Simulation summary

trigonal titanium zirconium niobium nitride Ti3ZrNb2N6 [P3m1, trigonal]
functional: DFT-PBEsol
formation energy: -1.72 eV per atom

Ag9In2Sb [P2/m]
functional: DFT-PBEsol
formation energy: -0.03 eV per atom

monoclinic indium gallium aluminum nitride InGaAl4N6 [Cm, monoclinic]
functional: DFT-PBEsol
remark: doubtful: it includes the strain energy of another functional's geometry
formation energy: -1.19 eV per atom

monoclinic HfZrSi2O8 [Pm, monoclinic]
functional: DFT-PBEsol
formation energy: -3.10 eV per atom

monoclinic sodium lanthanum tantalum oxide NaLa2TaO6 [P2_1/c, monoclinic]
functional: optB88-vdW
remark: doubtful: it includes the strain energy of another functional's geometry
formation energy: -3.52 eV per atom

rhombohedral lanthanum yttrium oxide La5YO9 [R3, rhombohedral]
functional: SevenNet-l3i5+D3(BJ) (machine-learned potential)
formation energy: -3.52 eV per atom

rhombohedral zirconium tin nitride Zr3Sn3N8 [R-3m, rhombohedral]
functional: PET-OMat-S (machine-learned potential)
formation energy: -0.62 eV per atom

monoclinic magnesium mercury oxide Mg5HgO6 [P2/m, monoclinic]
functional: RPBE
remark: doubtful: it includes the strain energy of another functional's geometry
formation energy: -2.16 eV per atom